rhombohedral Pb$_3$SnO$_6$ [R$\bar{3}$, rhombohedral], at a pressure of 1.5 GPa by PBEsol0 → average volume per atom 14 Å³ per atom